DFT results

## Pb2STe (R-3m), B replacing S (BS), site fraction 1/7
PBEsol results
total spin moment ms of the cell: 1.074 Bohr magnetons
largest atomic spin magnetic moment: 0.183 Bohr magnetons

## WS2 (tungsten disulfide) (P63/mmc), Bi replacing S (BiS), site fraction 1/16
r2SCAN+D3(BJ) results
total spin moment ms of the cell: 0.989 Bohr magnetons
largest atomic spin magnetic moment: 0.144 Bohr magnetons

## GaAl3N4 (Cm), Cd substituting for Ga (site 1 of 2), 1 in 4
r2SCAN results
total spin moment ms of the cell: 0.999 Bohr magnetons
largest atomic spin magnetic moment: 0.235 Bohr magnetons

## Ag2Cl6Re (R-3), neutral missing Re atom (VRe), 36-atom simulation cell
r2SCAN+rVV10 results
remark: not the ground state
total spin moment ms of the cell: 5 Bohr magnetons
largest atomic spin magnetic moment: 1.353 Bohr magnetons